DFT results

Crystal & Symmetry & Case & Method & Remark & Result & experiment \\
\hline
half-Heusler ScAuSn & F-43m & - & DFT-HSE06 & - & calculated E$_{g}$ (direct) 1.68 eV; calculated E$_{g}$^SOC 0.16 eV & - \\
RuSr$_{23}$Ba$_{8}$O$_{32}$ & #47 & - & DFT-r2SCAN & - & maximum on-site magnetic moment 2.30 μB; saturation magnetization 0.00 T; E(lowest non-FM order) − E(FM) -4 meV per magnetic atom & - \\
Cu$_{8}$AgB$_{8}$C$_{31}$N$_{32}$ & #8 & - & r2SCANh & the magnetic order is undecided & maximum on-site magnetic moment 1.06 μB; saturation magnetization 0.01 T & - \\
Mn3Pd5Sn2 & R-3m & - & DFT-r2SCAN & - & theoretical density 9.66 g/cm3; energy above the lowest-energy combination of other phases 15 meV atom⁻¹; cohesive energy 4.19 eV/atom; electronic density of states at the Fermi level N(E$_{F}$) 0.41 per eV per atom & - \\
(112) CdPd$_{6}$Ta surface & #123 & - & DFT-r2SCAN & - & surface energy per unit area 1.67 J/m² & - \\
Ta4GaSi & I422 & - & DFT-r2SCAN & - & volume per atom 16.4 A^3/atom & - \\
SnBaNa & #62 & - & r2SCAN+rVV10 & - & B$_{0}$ 21 GPa & - \\
AgDyO$_{2}$ & #166 & - & DFT-r2SCAN & - & ΔH$_{f}$ -2.50 eV/atom & - \\
Ga$_{7}$NiSi$_{8}$O$_{28}$ & #1 & - & DFT-r2SCAN & - & volume per atom 11.0 A^3/atom & - \\
(112) MgCu$_{2}$GeTe$_{4}$ surface & #121 & - & r2SCAN+rVV10 & may be polar & surface energy per unit area 0.51 J/m² & - \\
(001) ZnSiBi$_{2}$ surface & #122 & - & DFT-r2SCAN & - & surface energy per unit area 0.52 J/m² & - \\
(14-50) Pd$_{4}$Th$_{3}$ surface & #148 & - & r2SCAN+rVV10 & - & surface energy per unit area 1.47 J/m² & - \\
Sc2N & R-3m & - & DFT-PBEsol & - & total magnetic moment per atom 0.00 μ_B/atom & - \\
face-centered cubic nickel & - & - & DFT-r2SCAN & - & maximum on-site magnetic moment 0.81 μB; saturation magnetization 0.82 T; modulus of the electron spin polarization P(E$_{F}$) 76 %; E(lowest non-FM order) − E(FM) 92 meV per magnetic atom & ordered moment = 0.6 μB (fcc, for Ni, 0 K, neutron diffraction), saturation magnetisation = 0.641 T (fcc, 0 K, bulk) \\
Sr16AgNi15O48 & P1 & - & r2SCAN+U & - & theoretical density 5.38 g/cm3 & - \\
(101) Al$_{2}$MnSi surface & #136 & ISPIN = 1 & DFT-r2SCAN & may be polar & surface energy per unit area 1.89 J/m² & - \\